Relaxed structures from a DFT study of Ti substituting for Al at the coincidence interface of IrAl(110) with O-terminated α-quartz SiO2(0001)

They can include metastable forms and reference structures, such as a clean host or a free molecule. Learned potentials proposed many of the starting structures, and made any amorphous part.

A periodic cell (Al62Ir63O72Si30Ti), relaxed in r2SCAN with the first 38 atoms held:
228
Lattice="0 8.4671 0 -14.9678 0 0 -0.5509 -0.9643 24.3807" pbc="T T T"
Al -13.237 5.798 0.03
Ir -11.654 3.869 0.143
Al -4.306 5.952 0.079
Ir -8.662 8.091 0.149
Ir -5.742 3.913 0.219
Ir -14.893 3.962 0.206
Ir -8.649 4.043 0.19
Ir -2.746 4.045 0.237
Ir -14.695 8.234 0.212
Ir -11.917 8.236 0.198
Ir -2.844 8.154 0.217
Ir -5.69 8.269 0.213
Si -12.215 1.579 21.498
Si -9.733 5.807 21.552
Si -14.733 5.739 21.717
Si -7.29 1.727 21.75
Si -2.18 1.705 21.793
Si -4.706 5.992 21.775
O -13.592 0.952 21.983
O -0.994 4.904 22.312
O -10.976 5.304 22.412
O -5.91 1.82 22.624
O -8.476 5.984 22.592
O -3.346 6.146 22.655
O -8.473 1.477 22.832
O -11.264 1.665 22.831
O -3.3 1.253 22.92
O -0.937 1.65 22.893
O -5.817 5.534 22.92
O -13.713 5.913 22.992
Al -14.182 0.908 23.604
Al -2.096 5.154 23.636
Al -4.886 0.878 23.799
Al -7.585 5.045 23.811
Al -10.874 5.057 24.145
Al -10.785 0.637 24.218
Al -1.925 0.715 24.338
Al -7.863 0.76 24.372
Al -13.239 3.764 2.089
Al -10.239 3.791 2.134
Al -10.266 8.015 2.074
Al -1.269 8.02 2.145
Ir -14.768 1.713 2.198
Ir -11.743 1.672 2.181
Ir -8.776 1.664 2.151
Ir -5.779 1.688 2.213
Ir -2.784 1.678 2.188
Al -7.263 3.802 2.172
Al -4.268 3.78 2.193
Al -1.298 3.814 2.226
Ir -14.745 5.906 2.184
Ir -11.762 5.901 2.154
Ir -8.78 5.916 2.18
Ir -5.782 5.914 2.196
Ir -2.769 5.937 2.236
Al -13.277 8.041 2.212
Al -7.261 8.009 2.168
Al -4.278 8.042 2.223
Al -13.253 1.689 4.247
Al -10.283 1.678 4.232
Al -7.274 1.678 4.25
Al -13.269 5.916 4.236
Al -10.258 5.918 4.234
Al -7.288 5.921 4.249
Al -4.274 1.685 4.27
Al -1.287 1.689 4.252
Ir -14.747 3.796 4.303
Ir -11.765 3.802 4.272
Ir -8.769 3.78 4.277
Ir -5.778 3.8 4.302
Ir -2.785 3.803 4.309
Al -4.278 5.925 4.262
Al -1.271 5.927 4.274
Ir -14.764 8.044 4.3
Ir -11.761 8.015 4.274
Ir -8.781 8.037 4.274
Ir -5.78 8.026 4.304
Ir -2.771 8.035 4.318
Ir -8.767 5.912 6.349
Ir -14.759 1.676 6.384
Ir -11.766 1.664 6.354
Ir -8.78 1.672 6.355
Ir -5.77 1.667 6.368
Ir -2.777 1.684 6.373
Al -13.273 3.799 6.416
Al -10.27 3.793 6.389
Al -7.255 3.796 6.407
Al -4.29 3.799 6.416
Al -1.27 3.8 6.423
Ir -14.759 5.924 6.376
Ir -11.77 5.919 6.353
Ir -5.778 5.919 6.371
Ir -2.777 5.911 6.375
Al -13.27 8.032 6.423
Al -10.284 8.03 6.397
Al -7.282 8.029 6.413
Al -4.261 8.031 6.433
Al -1.288 8.039 6.463
Ir -11.745 3.8 8.414
Ir -8.762 3.804 8.423
Ir -2.794 3.819 8.438
Al -13.252 1.719 8.497
Al -10.299 1.682 8.529
Al -7.273 1.7 8.456
Al -4.25 1.679 8.528
Al -1.3 1.686 8.545
Ir -14.788 3.82 8.489
Ir -5.744 3.8 8.469
Al -13.314 5.9 8.511
Al -10.249 5.925 8.454
Al -7.257 5.898 8.519
Al -4.276 5.938 8.512
Al -1.291 5.948 8.549
Ir -14.725 8.043 8.513
Ir -11.773 8.036 8.515
Ir -8.806 8.038 8.458
Ir -5.802 8.028 8.473
Ir -2.79 8.045 8.487
Ir -11.774 5.773 10.433
Ir -14.728 1.704 10.509
Ir -8.769 1.719 10.493
Ir -5.773 1.655 10.483
Ir -8.75 5.916 10.515
Al -7.349 -0.387 10.624
Ir -2.827 1.472 10.643
Ir -11.784 1.818 10.586
Al -10.197 3.836 10.634
Ir -14.784 5.898 10.589
Ir -5.78 5.866 10.559
Ir -2.804 6.114 10.581
Ir -13.179 -0.424 10.9
Ir -4.102 3.808 10.906
Ir -1.433 3.773 10.886
Ti -10.49 7.921 11.038
Al -7.194 3.63 11.202
Al -13.397 3.754 11.243
Al -4.5 7.909 11.32
Al -1.004 -0.382 11.359
Al -7.304 5.902 12.546
Al -9.993 1.666 12.582
Al -4.552 1.805 12.602
Al -12.845 6.097 12.6
Al -2.1 5.184 12.817
Al -1.049 2.224 12.876
O -10.371 -0.05 13.019
O -7.501 4.163 13.038
O -13.161 4.317 13.029
O -4.843 0.008 13.094
O -1.074 0.301 13.127
O -2.223 3.681 13.825
O -9.481 2.582 13.932
O -6.863 6.879 13.86
O -14.739 2.479 14.027
O -2.029 6.497 13.962
O -12.14 6.698 14.047
O -4.503 2.464 14.177
Si -8.415 3.697 14.349
Si -5.82 -0.488 14.352
Si -13.753 3.652 14.44
Si -11.138 7.885 14.398
Si -1.358 7.854 14.489
O -6.659 0.77 14.908
Si -3.488 3.48 14.859
O -9.173 5.023 14.875
O -11.919 0.686 15.005
O -14.528 4.888 15.128
O -4.242 4.872 15.169
O -2.245 0.42 15.374
O -12.579 3.15 15.443
O -15.051 7.432 15.425
O -9.977 7.437 15.434
O -7.392 3.208 15.499
O -4.895 7.399 15.539
Si -6.91 1.799 16.125
Si -9.469 6.052 16.091
Si -12.06 1.793 16.17
O -2.816 2.903 16.202
Si -14.57 6.083 16.205
Si -4.481 6.029 16.273
Si -2.215 1.461 16.611
O -10.621 2.02 16.869
O -13.123 6.318 16.869
O -8.114 6.303 16.931
O -5.553 2.015 16.976
O -8.076 1.241 17.091
O -0.723 1.692 17.136
O -10.614 5.472 17.073
O -3.115 6.296 17.072
O -13.105 1.283 17.3
O -5.612 5.585 17.335
O -0.623 5.627 17.382
O -3.203 0.929 17.768
Si -9.48 1.44 17.859
Si -11.993 5.739 17.872
Si -7.066 5.731 18.013
Si -14.467 1.443 18.149
Si -2.029 5.804 18.146
Si -4.657 1.482 18.207
O -9.885 0.001 18.468
O -12.443 4.332 18.524
O -7.514 4.278 18.552
O -5.398 0.231 18.872
O -2.518 4.442 18.875
O -14.798 0.106 19.001
O -9.308 2.47 19.092
O -11.802 6.816 19.057
O -14.362 2.689 19.171
O -4.472 2.681 19.274
O -7.015 6.713 19.305
O -1.895 6.932 19.283
Si -10.805 -0.55 19.681
Si -8.436 3.659 19.725
Si -13.306 3.765 19.767
Si -6.227 -0.539 19.999
Si -0.916 -0.502 20.029
Si -3.514 3.778 19.954
O -11.604 0.688 20.305
O -9.395 4.778 20.348
O -14.103 4.987 20.445
O -1.889 0.639 20.646
O -4.485 4.877 20.64
O -7.238 0.472 20.73
O -12.376 3.067 20.878
O -7.489 3.09 20.915
O -9.937 7.253 20.859
O -2.626 3.076 21.116
O -5.174 7.374 21.109
O -15.153 7.219 21.244

A periodic cell (Al62Ir63O72Si30Ti), relaxed in r2SCAN with the first 38 atoms held:
228
Lattice="0 8.4671 0 -14.9678 0 0 -0.5509 -0.9643 24.3807" pbc="T T T"
Al -13.237 5.798 0.03
Ir -11.654 3.869 0.143
Al -4.306 5.952 0.079
Ir -8.662 8.091 0.149
Ir -5.742 3.913 0.219
Ir -14.893 3.962 0.206
Ir -8.649 4.043 0.19
Ir -2.746 4.045 0.237
Ir -14.695 8.234 0.212
Ir -11.917 8.236 0.198
Ir -2.844 8.154 0.217
Ir -5.69 8.269 0.213
Si -12.215 1.579 21.498
Si -9.733 5.807 21.552
Si -14.733 5.739 21.717
Si -7.29 1.727 21.75
Si -2.18 1.705 21.793
Si -4.706 5.992 21.775
O -13.592 0.952 21.983
O -0.994 4.904 22.312
O -10.976 5.304 22.412
O -5.91 1.82 22.624
O -8.476 5.984 22.592
O -3.346 6.146 22.655
O -8.473 1.477 22.832
O -11.264 1.665 22.831
O -3.3 1.253 22.92
O -0.937 1.65 22.893
O -5.817 5.534 22.92
O -13.713 5.913 22.992
Al -14.182 0.908 23.604
Al -2.096 5.154 23.636
Al -4.886 0.878 23.799
Al -7.585 5.045 23.811
Al -10.874 5.057 24.145
Al -10.785 0.637 24.218
Al -1.925 0.715 24.338
Al -7.863 0.76 24.372
Al -13.238 3.764 2.091
Al -10.239 3.791 2.135
Al -10.267 8.015 2.075
Al -1.267 8.02 2.147
Ir -14.767 1.713 2.201
Ir -11.744 1.672 2.182
Ir -8.777 1.664 2.151
Ir -5.778 1.689 2.212
Ir -2.782 1.678 2.189
Al -7.262 3.802 2.173
Al -4.267 3.78 2.194
Al -1.297 3.814 2.227
Ir -14.744 5.906 2.188
Ir -11.762 5.902 2.156
Ir -8.78 5.916 2.181
Ir -5.781 5.914 2.195
Ir -2.767 5.937 2.236
Al -13.276 8.041 2.214
Al -7.26 8.009 2.167
Al -4.276 8.042 2.223
Al -10.283 1.68 4.232
Al -7.274 1.68 4.247
Al -13.268 5.916 4.24
Al -10.258 5.917 4.235
Al -7.286 5.921 4.248
Al -13.253 1.69 4.25
Al -4.273 1.685 4.268
Al -1.285 1.689 4.254
Ir -14.746 3.796 4.31
Ir -11.765 3.804 4.274
Ir -8.769 3.781 4.277
Ir -5.778 3.801 4.301
Ir -2.783 3.804 4.31
Al -4.278 5.925 4.262
Al -1.269 5.927 4.278
Ir -14.76 8.042 4.307
Ir -11.761 8.016 4.278
Ir -8.78 8.038 4.275
Ir -5.78 8.027 4.301
Ir -2.769 8.034 4.318
Ir -8.764 5.907 6.348
Ir -14.757 1.674 6.392
Ir -11.764 1.677 6.356
Ir -8.78 1.683 6.354
Ir -5.774 1.668 6.363
Ir -2.777 1.684 6.368
Al -13.272 3.8 6.423
Al -10.271 3.796 6.398
Al -7.253 3.799 6.412
Al -4.29 3.8 6.416
Al -1.269 3.796 6.432
Ir -14.758 5.924 6.388
Ir -11.769 5.913 6.356
Ir -5.778 5.921 6.371
Ir -2.776 5.909 6.378
Al -13.261 8.034 6.437
Al -10.282 8.033 6.392
Al -7.28 8.031 6.41
Al -4.261 8.031 6.427
Al -1.289 8.038 6.463
Ir -11.748 3.8 8.441
Ir -8.76 3.807 8.443
Ir -2.795 3.794 8.448
Al -10.243 5.926 8.44
Ir -8.785 8.043 8.431
Al -13.242 1.709 8.508
Al -10.297 1.682 8.515
Al -7.271 1.702 8.464
Al -4.267 1.674 8.506
Al -1.301 1.678 8.549
Ir -14.78 3.803 8.505
Ir -5.746 3.803 8.469
Al -13.293 5.901 8.519
Al -7.261 5.902 8.533
Al -4.272 5.929 8.506
Al -1.299 5.935 8.546
Ir -14.73 8.045 8.53
Ir -11.767 8.038 8.488
Ir -5.795 8.028 8.468
Ir -2.792 8.048 8.483
Ir -11.731 5.843 10.438
Ir -8.795 1.688 10.494
Ir -5.766 1.667 10.482
Ir -8.771 5.958 10.531
Al -7.319 -0.383 10.614
Ir -2.842 1.494 10.634
Ir -11.754 1.748 10.587
Ir -14.762 1.764 10.558
Al -10.227 3.844 10.636
Ir -14.766 5.875 10.58
Ir -5.771 5.88 10.558
Ir -2.811 6.158 10.584
Ir -13.243 -0.397 10.864
Ir -4.104 3.831 10.935
Ir -1.438 3.82 10.891
Al -7.226 3.637 11.148
Al -13.258 3.758 11.184
Al -10.419 7.908 11.152
Al -0.993 -0.405 11.308
Al -4.508 7.932 11.326
Al -7.259 5.896 12.538
Al -10.018 1.675 12.585
Al -4.557 1.824 12.608
Al -12.889 6.111 12.56
Ti -1.125 2.203 12.837
Al -2.216 5.235 12.815
O -10.366 -0.043 13.018
O -7.522 4.164 13.009
O -13.109 4.313 13.007
O -4.845 0.02 13.102
O -1.001 0.162 13.083
O -2.278 3.738 13.816
O -9.497 2.592 13.931
O -6.843 6.862 13.871
O -14.732 2.526 14.003
O -2.115 6.491 14.024
O -12.181 6.733 14.001
O -4.52 2.465 14.197
Si -8.421 3.703 14.332
Si -5.82 -0.483 14.355
Si -13.702 3.694 14.42
Si -11.153 7.888 14.382
Si -1.372 7.828 14.483
O -6.677 0.766 14.905
Si -3.526 3.506 14.867
O -9.176 5.027 14.869
O -11.925 0.696 14.995
O -14.509 4.907 15.1
O -4.297 4.884 15.18
O -2.205 0.517 15.28
O -12.569 3.156 15.44
O -10.015 7.424 15.435
O -7.394 3.212 15.479
O -15.092 7.422 15.458
O -4.888 7.428 15.553
Si -6.917 1.806 16.114
Si -9.48 6.048 16.088
Si -12.057 1.793 16.169
O -2.813 2.944 16.199
Si -14.577 6.074 16.213
Si -4.491 6.051 16.283
Si -2.212 1.494 16.578
O -10.624 2.019 16.872
O -13.128 6.314 16.869
O -8.129 6.308 16.931
O -5.562 2.021 16.969
O -8.08 1.251 17.087
O -0.725 1.709 17.124
O -10.621 5.457 17.069
O -3.109 6.293 17.063
O -13.114 1.29 17.29
O -5.618 5.618 17.352
O -0.625 5.585 17.379
O -3.21 0.921 17.706
Si -9.479 1.442 17.862
Si -11.994 5.736 17.872
Si -7.079 5.743 18.016
Si -14.474 1.45 18.143
Si -2.03 5.794 18.142
Si -4.655 1.474 18.186
O -9.882 0.003 18.47
O -12.449 4.331 18.523
O -7.515 4.285 18.552
O -5.386 0.22 18.858
O -2.525 4.44 18.876
O -14.806 0.111 18.988
O -9.309 2.474 19.093
O -11.8 6.817 19.051
O -14.366 2.69 19.17
O -4.456 2.663 19.262
O -7.033 6.725 19.308
O -1.887 6.93 19.27
Si -10.805 -0.549 19.681
Si -8.436 3.662 19.726
Si -13.309 3.764 19.768
Si -6.224 -0.536 19.992
Si -0.916 -0.502 20.024
Si -3.519 3.772 19.954
O -11.607 0.688 20.302
O -9.396 4.781 20.345
O -14.105 4.986 20.444
O -1.891 0.639 20.643
O -4.491 4.869 20.642
O -7.229 0.482 20.72
O -12.377 3.066 20.875
O -7.49 3.092 20.916
O -9.939 7.254 20.859
O -2.627 3.075 21.115
O -5.171 7.371 21.1
O -15.151 7.218 21.236

A periodic cell (Al62Ir63O72Si30Ti), relaxed in r2SCAN with the first 38 atoms held:
228
Lattice="0 8.4671 0 -14.9678 0 0 -0.5509 -0.9643 24.3807" pbc="T T T"
Al -13.237 5.798 0.03
Ir -11.654 3.869 0.143
Al -4.306 5.952 0.079
Ir -8.662 8.091 0.149
Ir -5.742 3.913 0.219
Ir -14.893 3.962 0.206
Ir -8.649 4.043 0.19
Ir -2.746 4.045 0.237
Ir -14.695 8.234 0.212
Ir -11.917 8.236 0.198
Ir -2.844 8.154 0.217
Ir -5.69 8.269 0.213
Si -12.215 1.579 21.498
Si -9.733 5.807 21.552
Si -14.733 5.739 21.717
Si -7.29 1.727 21.75
Si -2.18 1.705 21.793
Si -4.706 5.992 21.775
O -13.592 0.952 21.983
O -0.994 4.904 22.312
O -10.976 5.304 22.412
O -5.91 1.82 22.624
O -8.476 5.984 22.592
O -3.346 6.146 22.655
O -8.473 1.477 22.832
O -11.264 1.665 22.831
O -3.3 1.253 22.92
O -0.937 1.65 22.893
O -5.817 5.534 22.92
O -13.713 5.913 22.992
Al -14.182 0.908 23.604
Al -2.096 5.154 23.636
Al -4.886 0.878 23.799
Al -7.585 5.045 23.811
Al -10.874 5.057 24.145
Al -10.785 0.637 24.218
Al -1.925 0.715 24.338
Al -7.863 0.76 24.372
Al -13.238 3.765 2.09
Al -10.241 3.792 2.135
Al -10.267 8.015 2.075
Al -1.267 8.02 2.146
Ir -14.767 1.713 2.2
Ir -11.744 1.671 2.183
Ir -8.778 1.664 2.151
Ir -5.779 1.689 2.21
Ir -2.783 1.679 2.188
Al -7.263 3.803 2.172
Al -4.268 3.781 2.192
Al -1.297 3.815 2.226
Ir -14.744 5.907 2.188
Ir -11.763 5.903 2.157
Ir -8.781 5.917 2.18
Ir -5.782 5.915 2.194
Ir -2.767 5.938 2.236
Al -13.277 8.042 2.214
Al -7.261 8.01 2.167
Al -4.277 8.043 2.222
Al -13.253 1.692 4.248
Al -10.284 1.681 4.233
Al -7.273 1.68 4.247
Al -13.269 5.917 4.241
Al -10.26 5.918 4.235
Al -7.287 5.922 4.247
Al -4.276 1.686 4.266
Al -1.287 1.69 4.252
Ir -14.747 3.797 4.308
Ir -11.766 3.805 4.274
Ir -8.77 3.781 4.277
Ir -5.779 3.801 4.299
Ir -2.786 3.805 4.308
Al -4.279 5.926 4.26
Al -1.269 5.929 4.277
Ir -14.761 8.044 4.309
Ir -11.762 8.017 4.283
Ir -8.782 8.038 4.276
Ir -5.781 8.028 4.301
Ir -2.77 8.036 4.317
Ir -8.765 5.907 6.347
Ir -14.76 1.68 6.391
Ir -11.768 1.685 6.36
Ir -8.778 1.681 6.352
Ir -5.772 1.668 6.366
Ir -2.78 1.685 6.367
Al -13.276 3.803 6.429
Al -10.271 3.797 6.396
Al -7.254 3.798 6.41
Al -4.295 3.801 6.412
Al -1.271 3.802 6.42
Ir -14.758 5.923 6.389
Ir -11.769 5.907 6.362
Ir -5.779 5.921 6.369
Ir -2.778 5.914 6.372
Al -13.261 8.034 6.44
Al -10.286 8.033 6.393
Al -7.279 8.03 6.41
Al -4.262 8.033 6.429
Al -1.29 8.039 6.465
Ir -8.765 3.806 8.44
Ir -2.794 3.823 8.428
Al -10.246 5.926 8.442
Ir -8.786 8.04 8.429
Al -13.254 1.717 8.501
Al -10.288 1.68 8.496
Al -7.272 1.7 8.466
Al -4.253 1.683 8.523
Al -1.317 1.689 8.522
Ir -14.783 3.827 8.527
Ir -11.763 3.798 8.47
Ir -5.749 3.801 8.468
Al -13.3 5.906 8.529
Al -7.259 5.902 8.527
Al -4.275 5.937 8.507
Al -1.296 5.949 8.543
Ir -14.728 8.044 8.529
Ir -11.768 8.037 8.493
Ir -5.795 8.028 8.468
Ir -2.795 8.046 8.492
Ir -11.732 5.858 10.445
Ir -14.777 1.705 10.493
Ir -8.806 1.68 10.493
Ir -5.768 1.652 10.482
Ir -8.763 5.95 10.528
Al -7.32 -0.389 10.612
Ir -2.825 1.482 10.639
Ir -11.739 1.713 10.566
Al -10.227 3.844 10.633
Ir -14.802 5.907 10.601
Ir -5.771 5.868 10.555
Ir -2.798 6.107 10.584
Ir -13.235 -0.409 10.864
Ir -4.117 3.806 10.911
Ir -1.453 3.769 10.887
Ti -13.25 3.733 11.066
Al -7.225 3.623 11.152
Al -10.374 7.884 11.184
Al -4.498 7.91 11.321
Al -1.042 -0.382 11.387
Al -7.263 5.889 12.535
Al -10.012 1.667 12.591
Al -4.564 1.805 12.604
Al -12.886 6.086 12.578
Al -2.083 5.186 12.823
Al -1.054 2.243 12.884
O -10.35 -0.051 13.031
O -7.52 4.157 13.007
O -13.112 4.286 12.996
O -4.835 0.004 13.099
O -1.091 0.316 13.142
O -2.213 3.682 13.834
O -9.495 2.589 13.932
O -6.852 6.867 13.859
O -14.727 2.478 14.02
O -2.023 6.5 13.968
O -12.162 6.718 14.003
O -4.495 2.459 14.18
Si -8.417 3.699 14.334
Si -5.815 -0.495 14.352
Si -13.731 3.649 14.411
Si -11.145 7.881 14.392
Si -1.361 7.859 14.5
O -6.659 0.762 14.904
Si -3.485 3.479 14.862
O -9.168 5.024 14.871
O -11.921 0.688 14.997
O -14.497 4.913 15.066
O -4.24 4.871 15.168
O -2.252 0.414 15.392
O -12.57 3.155 15.432
O -15.047 7.44 15.427
O -10.008 7.42 15.446
O -7.384 3.206 15.474
O -4.891 7.398 15.543
Si -6.909 1.8 16.113
Si -9.469 6.042 16.094
Si -12.058 1.796 16.162
O -2.816 2.903 16.208
Si -14.559 6.078 16.18
Si -4.477 6.026 16.274
Si -2.22 1.461 16.622
O -10.622 2.018 16.864
O -13.114 6.303 16.853
O -8.113 6.305 16.928
O -5.555 2.017 16.969
O -8.078 1.249 17.08
O -0.727 1.69 17.145
O -10.605 5.451 17.08
O -3.111 6.289 17.071
O -13.108 1.292 17.291
O -5.611 5.584 17.335
O -0.619 5.597 17.344
O -3.209 0.932 17.778
Si -9.479 1.442 17.855
Si -11.988 5.733 17.868
Si -7.065 5.732 18.01
Si -2.013 5.795 18.131
Si -14.463 1.448 18.15
Si -4.664 1.49 18.207
O -9.88 0.004 18.467
O -12.441 4.332 18.527
O -7.515 4.279 18.549
O -5.408 0.243 18.876
O -2.504 4.442 18.877
O -14.78 0.114 19.01
O -11.802 6.821 19.043
O -9.309 2.473 19.087
O -14.362 2.695 19.17
O -4.476 2.695 19.266
O -7.014 6.714 19.302
O -1.863 6.932 19.258
Si -10.805 -0.548 19.677
Si -8.436 3.659 19.723
Si -13.305 3.767 19.769
Si -6.23 -0.537 20
Si -0.905 -0.499 20.027
Si -3.51 3.782 19.95
O -11.604 0.688 20.303
O -9.393 4.777 20.349
O -14.102 4.99 20.444
O -1.887 0.636 20.646
O -4.479 4.882 20.637
O -7.243 0.468 20.736
O -12.377 3.067 20.88
O -7.487 3.088 20.91
O -9.941 7.251 20.855
O -2.628 3.073 21.112
O -5.174 7.374 21.107
O -15.154 7.219 21.246

A periodic cell (Al62Ir63O72Si30Ti), relaxed in r2SCAN with the first 38 atoms held:
228
Lattice="0 8.4671 0 -14.9678 0 0 -0.5509 -0.9643 24.3807" pbc="T T T"
Al -13.237 5.798 0.03
Ir -11.654 3.869 0.143
Al -4.306 5.952 0.079
Ir -8.662 8.091 0.149
Ir -5.742 3.913 0.219
Ir -14.893 3.962 0.206
Ir -8.649 4.043 0.19
Ir -2.746 4.045 0.237
Ir -14.695 8.234 0.212
Ir -11.917 8.236 0.198
Ir -2.844 8.154 0.217
Ir -5.69 8.269 0.213
Si -12.215 1.579 21.498
Si -9.733 5.807 21.552
Si -14.733 5.739 21.717
Si -7.29 1.727 21.75
Si -2.18 1.705 21.793
Si -4.706 5.992 21.775
O -13.592 0.952 21.983
O -0.994 4.904 22.312
O -10.976 5.304 22.412
O -5.91 1.82 22.624
O -8.476 5.984 22.592
O -3.346 6.146 22.655
O -8.473 1.477 22.832
O -11.264 1.665 22.831
O -3.3 1.253 22.92
O -0.937 1.65 22.893
O -5.817 5.534 22.92
O -13.713 5.913 22.992
Al -14.182 0.908 23.604
Al -2.096 5.154 23.636
Al -4.886 0.878 23.799
Al -7.585 5.045 23.811
Al -10.874 5.057 24.145
Al -10.785 0.637 24.218
Al -1.925 0.715 24.338
Al -7.863 0.76 24.372
Al -13.237 3.765 2.09
Al -10.237 3.792 2.135
Al -10.266 8.016 2.075
Al -1.267 8.021 2.146
Ir -14.766 1.714 2.199
Ir -11.742 1.672 2.181
Ir -8.776 1.663 2.152
Ir -5.778 1.688 2.212
Ir -2.782 1.679 2.188
Al -7.262 3.802 2.173
Al -4.268 3.781 2.194
Al -1.297 3.815 2.225
Ir -14.743 5.907 2.186
Ir -11.761 5.902 2.155
Ir -8.779 5.918 2.182
Ir -5.781 5.915 2.196
Ir -2.767 5.938 2.235
Al -13.276 8.042 2.213
Al -7.26 8.01 2.168
Al -4.277 8.043 2.223
Al -13.253 1.691 4.248
Al -10.282 1.681 4.232
Al -7.272 1.681 4.249
Al -13.268 5.918 4.239
Al -10.257 5.917 4.235
Al -7.286 5.92 4.25
Al -4.273 1.687 4.268
Al -1.284 1.689 4.251
Ir -14.745 3.797 4.306
Ir -11.765 3.804 4.272
Ir -8.768 3.78 4.277
Ir -5.778 3.801 4.302
Ir -2.782 3.804 4.308
Al -4.278 5.925 4.261
Al -1.267 5.93 4.275
Ir -14.76 8.045 4.305
Ir -11.759 8.017 4.278
Ir -8.779 8.037 4.28
Ir -5.779 8.027 4.305
Ir -2.769 8.036 4.316
Ir -14.757 1.675 6.39
Ir -11.765 1.676 6.355
Ir -8.778 1.688 6.357
Ir -5.769 1.674 6.369
Ir -2.773 1.686 6.368
Al -13.272 3.802 6.421
Al -10.274 3.795 6.393
Al -7.249 3.797 6.422
Al -4.288 3.8 6.41
Al -1.265 3.801 6.424
Ir -14.756 5.928 6.384
Ir -11.769 5.915 6.355
Ir -8.765 5.895 6.353
Ir -5.777 5.913 6.373
Ir -2.773 5.913 6.371
Al -13.262 8.034 6.438
Al -10.28 8.032 6.392
Al -7.279 8.029 6.408
Al -4.256 8.032 6.427
Al -1.287 8.04 6.463
Ir -11.74 3.802 8.437
Ir -2.798 3.821 8.431
Al -10.249 5.929 8.439
Ir -8.782 8.04 8.426
Al -13.247 1.719 8.503
Al -10.301 1.679 8.504
Al -7.27 1.697 8.462
Al -4.239 1.678 8.511
Al -1.301 1.692 8.546
Ir -14.782 3.824 8.491
Ir -8.746 3.804 8.474
Ir -5.745 3.803 8.514
Al -13.296 5.904 8.524
Al -7.258 5.905 8.537
Al -4.271 5.94 8.494
Ir -14.73 8.042 8.529
Ir -11.766 8.037 8.49
Ir -5.791 8.031 8.457
Ir -2.785 8.044 8.489
Al -1.295 5.943 8.551
Ir -11.737 5.837 10.445
Ir -5.76 1.64 10.47
Ir -14.732 1.727 10.509
Ir -8.803 1.66 10.495
Ir -8.787 5.969 10.528
Al -7.308 -0.403 10.608
Ir -2.837 1.476 10.64
Ir -11.743 1.735 10.578
Al -10.246 3.84 10.643
Ir -14.786 5.884 10.589
Ir -5.754 5.91 10.551
Ir -2.827 6.107 10.583
Ir -13.26 -0.415 10.872
Ir -4.105 3.803 10.913
Ir -1.429 3.775 10.888
Ti -7.258 3.645 11.012
Al -13.288 3.75 11.171
Al -10.47 7.901 11.186
Al -1.022 -0.378 11.355
Al -4.469 7.921 11.364
Al -7.267 5.893 12.533
Al -10.014 1.668 12.596
Al -4.595 1.828 12.612
Al -12.881 6.077 12.581
Al -2.116 5.177 12.818
Al -1.076 2.241 12.885
O -10.377 -0.045 13.033
O -7.524 4.149 12.999
O -13.137 4.289 12.992
O -4.835 0.018 13.12
O -1.091 0.31 13.121
O -2.237 3.674 13.832
O -9.503 2.591 13.94
O -6.85 6.864 13.861
O -14.745 2.48 14.014
O -2.033 6.498 13.955
O -12.167 6.711 14.01
O -4.524 2.47 14.194
Si -8.422 3.701 14.329
Si -5.821 -0.492 14.362
Si -13.746 3.647 14.407
Si -11.158 7.88 14.4
Si -1.365 7.857 14.482
O -6.675 0.76 14.91
Si -3.501 3.48 14.87
O -9.168 5.031 14.863
O -11.937 0.68 15.01
O -14.51 4.906 15.075
O -4.242 4.879 15.175
O -2.251 0.42 15.372
O -12.584 3.149 15.428
O -15.055 7.435 15.416
O -10.01 7.424 15.444
O -7.385 3.212 15.468
O -4.902 7.403 15.557
Si -6.918 1.806 16.114
Si -9.475 6.044 16.09
Si -12.071 1.797 16.167
O -2.824 2.901 16.21
Si -14.568 6.078 16.179
Si -4.484 6.031 16.284
Si -2.227 1.455 16.614
O -10.634 2.023 16.867
O -13.123 6.306 16.853
O -8.121 6.305 16.93
O -5.565 2.021 16.973
O -8.09 1.261 17.08
O -0.737 1.684 17.147
O -10.614 5.451 17.071
O -3.119 6.297 17.081
O -13.117 1.295 17.299
O -5.618 5.582 17.341
O -0.627 5.605 17.347
O -3.221 0.919 17.763
Si -9.49 1.446 17.856
Si -11.995 5.733 17.864
Si -7.073 5.73 18.013
Si -2.019 5.797 18.136
Si -14.474 1.449 18.154
Si -4.669 1.485 18.204
O -9.886 0.004 18.464
O -12.448 4.331 18.522
O -7.524 4.276 18.547
O -5.417 0.24 18.872
O -2.51 4.44 18.875
O -14.786 0.113 19.013
O -11.803 6.818 19.041
O -9.319 2.472 19.093
O -14.373 2.697 19.173
O -4.472 2.686 19.266
O -7.021 6.711 19.306
O -1.867 6.928 19.269
Si -10.808 -0.55 19.675
Si -8.441 3.656 19.724
Si -13.31 3.766 19.767
Si -6.234 -0.54 20
Si -0.909 -0.501 20.031
Si -3.512 3.779 19.95
O -11.606 0.685 20.305
O -9.395 4.776 20.351
O -14.102 4.992 20.443
O -1.891 0.635 20.647
O -4.481 4.878 20.639
O -7.244 0.466 20.738
O -12.379 3.066 20.875
O -7.487 3.086 20.908
O -9.941 7.249 20.852
O -2.627 3.073 21.113
O -5.174 7.372 21.104
O -15.154 7.22 21.25
